DFT results

At the HSE06 level, a (100)-oriented surface of Ca-Ni-Sn compound CaNi4Sn6 (#121) (slab thickness = 10.1 Å) shows a density of states within about 0.2 eV of the Fermi level of 0.426 states/eV per atom.

At the HSE06 level, a (110)-oriented surface of Ni-Zn-Al compound NiZnAl4 (#141) (slab thickness = 6.1 Å) shows a density of states within about 0.2 eV of the Fermi level of 0.374 states/eV per atom.

According to PBEsol, a (100)-oriented ordered InAs0.5Sb0.5 surface (#12) (slab thickness = 13.5 Å) has a density of states within about 0.2 eV of the Fermi level of 0.533 states/eV per atom.

According to rMS-RPBEl, a thin (110)-oriented layer of Sr-Ca-Al compound SrCa2Al (film thickness ~8 Å, plane indexed on the ordered lattice, Y replacing the outermost Ca atoms) has a density of states within about 0.2 eV of the Fermi level of 1.054 states/eV per atom.

At the LDA+U level, the Dy-Hg compound DyHg (#221) shows a density of states within about 0.2 eV of the Fermi level of 4.519 states/eV per atom, a mean Fermi velocity of 0.947 10⁵ m/s, a spin polarisation near the Fermi level of -84.15 % and a largest spin moment on one atom of 4.626 μB.

According to HSE06+D3(BJ), an isolated sheet of SbP (antimony phosphide) (#2) (layer count 2) has a density of states within about 0.2 eV of the Fermi level of 0.112 states/eV per atom.

According to r2SCAN, a (10-11)-oriented surface of Nb-W-Mo compound Nb3W2Mo2 (#166) (slab thickness = 7.7 Å) has a density of states within about 0.2 eV of the Fermi level of 0.841 states/eV per atom.

According to r2SCAN+rVV10, a (010)-oriented Ti2CrCN2 surface (#71) (slab thickness = 8.3 Å) has a density of states within about 0.2 eV of the Fermi level of 0.274 states/eV per atom, a spin polarisation near the Fermi level of 17.65 % and a largest spin moment on one atom of 2.624 μB.

At the PBEsol level, a (11-20)-oriented surface of Ir-Cu-Al compound Ir2Cu3Al3 (#156) (slab thickness = 8.3 Å) shows a density of states within about 0.2 eV of the Fermi level of 0.417 states/eV per atom.

At the r2SCAN+D3(BJ)-ATM level, scandium oxide (Sc2O) (#141) shows a density of states within about 0.2 eV of the Fermi level of 0.574 states/eV per atom.

According to SOGGA, Hf2ZrCoCu2Al3 (Amm2) has a density of states within about 0.2 eV of the Fermi level of 0.717 states/eV per atom.

At the HSE06 level, a (0001)-oriented surface of Mg-Pd-Au compound Mg4PdAu2 (#166) (slab thickness = 14.6 Å) shows a density of states within about 0.2 eV of the Fermi level of 0.321 states/eV per atom.

According to HSE06, indium gold antimonide (InAu2Sb) (#166) has a density of states within about 0.2 eV of the Fermi level of 0.389 states/eV per atom and a mean Fermi velocity of 12.28 10⁵ m/s.

According to rev-vdW-DF2, a thin (001)-oriented layer of Sc-Ir-Al compound ScIrAl2 (approximately 14 Å thick, indexed in the unit cell of the ordered structure) has a density of states within about 0.2 eV of the Fermi level of 0.548 states/eV per atom.

According to PBEsol, a (110) film of Sc2PtPd (about 9 Å thick, with Li for the outermost Pd) has a density of states within about 0.2 eV of the Fermi level of 0.865 states/eV per atom.

According to r2SCAN, the (101) surface of BaCaSb (P4/nmm) (12.9 Å film) has a density of states within about 0.2 eV of the Fermi level of 0.877 states/eV per atom.

According to PBEsol+SOC, the Ru-Fe-Al compound RuFeAl2 (#225) has a density of states within about 0.2 eV of the Fermi level of 1.041 states/eV per atom, a largest spin moment on one atom of 1.075 μB and a largest orbital moment on one atom, in size of 0.072 μB.

At the r2SCAN+SOC level, the Ti-Ta-Nb-Ru compound Ti2Ta2NbRu5 (#123) shows a density of states within about 0.2 eV of the Fermi level of 0.479 states/eV per atom.

At the SCAN+rVV10 level, a (100)-oriented surface of Hf-Zn-Ga compound Hf2Zn2Ga (#65) (slab thickness = 10.5 Å) shows a density of states within about 0.2 eV of the Fermi level of 0.754 states/eV per atom.

At the r2SCAN+rVV10 level, a (001)-oriented surface of iron aluminum germanide (FeAlGe) (#129) (slab thickness = 5.5 Å) shows a density of states within about 0.2 eV of the Fermi level of 0.738 states/eV per atom.

At the PBEsol level, Zr3Ag5 (P4/mmm) shows a density of states within about 0.2 eV of the Fermi level of 0.531 states/eV per atom, a shear modulus (Hill average) of 37.52 GPa, a Young's modulus (Hill average) of 101.2 GPa, an elastic constant C11 of 136.6 GPa, an elastic constant C12 of 101.0 GPa and an elastic constant C13 of 102.2 GPa.

At the HSE06 level, a (100)-oriented surface of iron silicide (Fe10Si) (#12) (slab thickness = 9.9 Å) shows a density of states within about 0.2 eV of the Fermi level of 0.268 states/eV per atom, a spin polarisation near the Fermi level of -15.26 % and a largest spin moment on one atom of 3.285 μB.

According to LDA, a thin (11-20)-oriented layer of Mn-Fe-Co compound Mn2FeCo (thickness ≈ 7 Å, Ti substituted for the outermost Mn) (remark: doubtful) has a density of states within about 0.2 eV of the Fermi level of 1.476 states/eV per atom, a spin polarisation near the Fermi level of -2.91 % and a largest spin moment on one atom of 2.615 μB.

At the vdW-DF2 level, titanium copper antimonide (TiCuSb) (#139) shows a density of states within about 0.2 eV of the Fermi level of 0.757 states/eV per atom.